{"formula": "zinc-blende Si0.5Ge0.5", "sg": "No. 216", "case": "interstitial B (B_i), ordered alloy, total magnetic moment 0 μB for q = +1 and 1 μB for q = 0, metastable configuration for q = +1", "xc": "HISS", "remark": "one charge is never the lowest (negative U); this method missed its lab check", "ε(1+/0) − E_v [eV]": 0.78, "E_c − ε(1+/0) [eV]": 0.57}
{"formula": "wurtzite GaN", "sg": "P63mc", "case": "Fe on Ga's site, in the growth that favours it most, with chemical potentials relative to the elements of -0.09 eV for Fe and -0.27 eV for Ga", "xc": "r2SCAN with HSE06 band edges", "remark": "the defect may not keep this charge in a larger cell; not checked against measurements", "formation energy at the VBM for charge state +3 [eV]": 1.03}
{"formula": "Mo self-diffusion along the Σ5 (001) twist grain boundary in bcc Mo", "xc": "PBEsol", "remark": "the same calculation in r2SCAN missed its lab check", "Q ∥ [310] (incl. any defect formation) [eV]": 1.94, "Q ∥ [-130] (incl. any defect formation) [eV]": 1.94, "activation energy difference relative to bulk diffusion, along the easiest direction [eV]": -2.28}
{"formula": "the gas-phase ion-pair formation e⁻ + ZnH(SMe) → ZnH⁺ + SMe⁻ + e⁻", "xc": "B2GP-PLYP-D3(BJ)//ωB97X-D3(BJ)", "remark": "not checked against measurements", "thermochemical reaction threshold ΔE(0 K) [eV]": 9.47}
{"formula": "iron–barium neutral-atom pair in isolation", "case": "vs. E_cm, classical scattering on the repulsive part of V(r), lowest state found", "xc": "scalar-relativistic MP2", "remark": "not checked against measurements; less sure, as one determinant describes the pair poorly; far from CCSD(T), as second order isn't enough", "cross section for momentum transfer at an energy of 100 eV [Å²]": 4.15, "cross section for momentum transfer at an energy of 300 eV [Å²]": 2.72, "cross section for momentum transfer at an energy of 1000 eV [Å²]": 1.52, "cross section for momentum transfer at an energy of 3000 eV [Å²]": 0.807}
{"formula": "cubic indium arsenide", "sg": "No. 216", "case": "K dopant on an In site (K_In)", "xc": "HSE06", "distance between K and its nearest neighbor As in the 0 charge state [Å]": 2.99, "off-centre displacement of the K atom at charge 0 [Å]": 1.44}
{"formula": "amorphous In-Ga-Zn-O (In:Ga:Zn = 1:1:2)", "case": "O atom (bonded to 1 In and 3 Zn; 3.83 Å from the defect) at an O vacancy (charge 0; the missing O was bonded to 2 In and 1 Ga; nearest metals In at 2.0 Å, In at 2.4 Å, Ga at 2.6 Å, Zn at 3.1 Å and In at 3.8 Å)", "xc": "r²SCAN", "remark": "such values missed their lab check; a learned potential made the glass", "electric quadrupole coupling constant C_Q of the O-17 nucleus [MHz]": -1.51, "EFG asymmetry parameter η": 0.88}
{"formula": "cubic Y2O3", "sg": "Ia-3", "case": "N on O's site, charge +2, spin 1/2, about C1 symmetry, nucleus: O with 4 Y at 2.19 to 2.35 Å, 4.61 Å from the atom with the most spin", "xc": "PBEsol on HSE06 geometries", "¹⁷O Fermi contact term [MHz]": -2.34, "¹⁷O axial hyperfine parameter b with A∥ = a + 2b [MHz]": -1.89, "C_Q(¹⁷O) [MHz]": -0.86, "local spin population from Voronoi analysis [electrons]": 0.012}
{"formula": "2H-MoTe2 (P63/mmc) with 6.25% of the Te atoms replaced by P (1.6×10²¹ cm⁻³)", "case": "layered crystal in bulk form, neutral dopant superlattice, r2SCAN+rVV10 cell parameters of the undoped host, SOC excluded", "xc": "LAK on r2SCAN+rVV10 geometries", "remark": "not checked against measurements; its carriers are neither clearly free nor bound; the valence band edge is ill-defined", "doping shift ΔE_v of the lowest-energy component of the split VB edge [eV]": -0.344, "SW of the lowest VBM sublevel [%]": 46, "change in energy with doping of the next-to-lowest level arising from valence band edge splitting [eV]": 0.611, "spectral weight of the second-lowest VBM-derived level [%]": 49}
{"formula": "HfF4(100)", "case": "reaction Hf* + 4 F* + 4 HNMe2(g) → Hf vacancy + Hf(NMe2)4(g) + 4 HF(g) at a top Hf atom (originally bonded to 6 F), 1.52 nm² surface cell", "xc": "HSE06-D3(BJ)//r2SCAN+rVV10", "remark": "r2SCAN+rVV10 missed its lab check on which materials etch", "overall energy of reaction per atom etched [eV]": 7.73}
{"formula": "dissociative electron capture by gaseous LaH2(OH) to give LaH(OH) + H⁻", "xc": "CCSD(T)//ωB97X-D3(BJ)", "remark": "not checked against measurements", "thermochemical reaction threshold ΔE(0 K) [eV]": 2.13}
{"formula": "Si dangling bond (backed by two N and one O) with added F near the interface of Si4O5N2 on Si(001)", "case": "1.9 Å into the a-Si4O5N2 from interface 1", "xc": "HISS", "remark": "one site in one model; the site was built around H, so may be tight; a lower structure may be missing; not checked against measurements", "binding energy with respect to atomic F (positive = exothermic binding), q = 0 → 0 [eV]": 6.84, "E_bind (isolated F atom reference, E_F = E_VBM(Si), > 0 if bound) [eV]": 5.55, "fluorine binding energy referenced to the free atom for a Fermi level in the middle of the silicon band gap (positive when bound) [eV]": 6.26, "binding energy relative to an isolated F atom with the Fermi level at the Si conduction band minimum (positive = bound) [eV]": 6.84}
{"formula": "interstitial C at the asymmetric 52.2° grain boundary (3 -4 0)/(2 -11 10) (Σ75) in fcc Rh", "case": "site ranked 1 of 141 from the most stable by a learned potential, 0.92 solute atoms per nm²", "xc": "PBEsol", "remark": "not checked against measurements", "segregation energy relative to the most stable bulk Rh site (negative = bound) [eV]": -0.86}
{"formula": "cubic scandium oxide", "sg": "No. 206", "case": "N–vacancy defect pair (N_O–V_O), charge +1, atom: N with 4 Sc at 1.99 to 2.29 Å, part of the defect", "xc": "PBEsol ΔSCF on r2SCAN geometries", "remark": "such values missed their lab check", "N 1s core-level binding energy shift relative to substitutional N on the O site in charge state -1 [eV]": 0.75}
{"formula": "Al3Ru2", "sg": "No. 139", "case": "interstitial N (N_i) diffusion, fastest diffusion direction, in the (001) plane, p(NH3) = p(H2) = 1 bar, assuming a dilute solution and no compound formation", "xc": "PBEsol + harmonic transition-state theory on rescaled r2SCAN geometries and vibrations", "remark": "not checked against measurements; reaching this path from the most stable site may cost more", "log₁₀ of the permeability Φ (atoms m⁻¹ s⁻¹) at 100 °C": -8.9, "log₁₀ of the permeability Φ (atoms m⁻¹ s⁻¹) at 400 °C": 5.5, "log₁₀ of the permeability Φ (atoms m⁻¹ s⁻¹) at 800 °C": 12.4}
{"formula": "pristine monoclinic HfO2(-111)", "case": "etch step *HfBr + HBr(g) → *HfBr-Br + H (on 1 O) (HBr splitting its H-Br bond; once the site has reacted with 1 HBr), 1.31 nm² surface cell", "xc": "RPBE//r2SCAN+rVV10", "remark": "not checked against measurements; other bonds change too; the product isn't quite the equation's", "reaction energy ΔE_r from the isolated reactants to the product [eV]": -0.21}
{"formula": "bare Ru(0001) versus α-cristobalite SiO2(101) with 4.9 Si-H per nm²", "case": "initial uptake of tricarbonyl(trimethylenemethane)ruthenium after the inhibitor aniline (100 Pa; a full layer wherever it stays), precursor pressure of 10 Pa", "xc": "transition-state theory on r2SCAN+rVV10 (no better than guessing on published processes)", "remark": "this method missed its lab check on sticking probabilities; first steps on ideal surfaces, not a film's selectivity; this approach missed its lab check on selectivity; uptake on H-terminated cristobalite may be too high; uptake on Ru(0001) may be too high", "log10 of the uptake rate on Ru(0001) over that on H-terminated cristobalite (150 °C)": 21.7, "log10 of the uptake rate on Ru(0001) over that on H-terminated cristobalite (250 °C)": 18.1, "log10 of the uptake rate on Ru(0001) over that on H-terminated cristobalite (350 °C)": 15.7}
{"formula": "Cu (copper)", "sg": "No. 225", "case": "cleavage fracture on a (111) plane decorated with Rh_Cu substitutional defects, 4.52 Rh atoms/nm² (1 per 4 primitive surface cells), charge-neutral supercell, cleaved between atomic layers 2.06 Å apart", "xc": "r²SCAN", "remark": "not checked against measurements", "change in unrelaxed cleavage energy per Rh atom with respect to the pristine crystal [eV]": 0.17, "ideal cleavage strength (rigid separation) [GPa]": 23.9, "relative shift of the maximum traction from the pure-crystal value [%]": 7.3}
{"formula": "EtCpH adsorbed on Si-terminated NiSi2(111)", "case": "EtCpH: 1-ethylcyclopentadiene", "xc": "rev-vdW-DF2", "remark": "this method missed its lab check on binding energies", "adsorption Gibbs free energy ΔG_ads(T, p) at T = 200 °C and p = 10 Pa, harmonic approximation [eV]": 0.01, "adsorption Gibbs free energy ΔG_ads(T, p) at T = 300 °C and p = 10 Pa, harmonic approximation [eV]": 0.31, "adsorption Gibbs free energy ΔG_ads(T, p) at T = 400 °C and p = 10 Pa, harmonic approximation [eV]": 0.60}
{"formula": "SiCl adsorbed on the Si-terminated (112) surface of tetragonal WSi2", "xc": "rev-vdW-DF2", "shortest Si_ads–Si_surf distance [Å]": 2.29, "nearest-neighbour Si_ads–W_surf distance [Å]": 2.51, "adsorbate Si–Cl bond length [Å]": 2.07}
{"formula": "tetragonal (P42/nmc) HfO2 with La on 12.5% of the cation sites and compensating vacancies on 3.12% of the O sites, with the dopants clustered on neighbouring sites", "case": "variable-cell relaxation to zero stress, Hf28La4O62 supercell", "xc": "r²SCAN", "remark": "not checked against measurements; the tetragonal cell is distorted, and is tetragonal only on average", "calculated E_gap (counting any defect levels) [eV]": 4.56}
{"formula": "sapphire (alumina)", "case": "N–vacancy defect pair (N_O–V_Al), charge +4, C1 symmetry, local vibrational mode: the 2nd highest of 3, mainly a stretch of O-N", "xc": "r²SCAN", "remark": "its lab check passed, but had no case like this", "harmonic vibrational wavenumber [cm⁻¹]": 1223, "ν̃_harm (¹⁴N → ¹⁵N at the defect's N) [cm⁻¹]": 1197, "harmonic LVM frequency with one ¹⁶O located 1.28 Å from the defect N replaced by ¹⁸O [cm⁻¹]": 1208}
{"formula": "amorphous In-Ga-Zn-O (In:Ga:Zn = 1:2:1)", "case": "O atom (bonded to 2 In, 1 Ga and 1 Zn; 3.56 Å from the defect) at interstitial H (charge -1; as H on metal; nearest metals Zn at 1.5 Å, Ga at 2.1 Å, In at 3.3 Å, Zn at 3.4 Å and Ga at 3.5 Å)", "xc": "r²SCAN", "remark": "such values missed their lab check; a learned potential made the glass; usually not the lowest form at this charge; includes a lasting rearrangement of the glass; the sign means little, as η is near 1", "electric quadrupole coupling constant C_Q of the O-17 nucleus [MHz]": 3.13, "EFG asymmetry parameter η": 0.96}
{"formula": "amorphous InGaZn4O7 with an amorphous Al2O3 overlayer", "case": "Al atom (bonded to 6 O at 1.83 to 2.03 Å; 2.1 Å into the amorphous Al2O3 from the interface) in a stack", "xc": "PBEsol ΔSCF on HSE06 geometries", "remark": "atoms' shifts narrowly missed their lab check; one small model of the interface; the frozen core made Al's shifts 12% off in test molecules", "Al 2p core-electron binding energy shift (ΔCEBE), with the a-Al2O3 interior average set to zero [eV]": 0.52, "initial-state Al 2p core-level shift with respect to the average line position inside the a-Al2O3 [eV]": 0.65, "screening contribution to the Al 2p binding energy shift relative to the average in the amorphous Al2O3 interior [eV]": -0.13}